compound, space group, functional, heat of formation [eV per atom]
SnAgBaKTe₄, I222, DFT-r2SCAN, -0.90
Al₅MnTaSi, P4/mmm, DFT-r2SCAN, -0.21
W₄NiMg₃Pb₂Ca₂Sr₄O₂₄, P1̄, DFT-r2SCAN, -2.68
KBC₇, Pmmm, DFT-r2SCAN, -0.13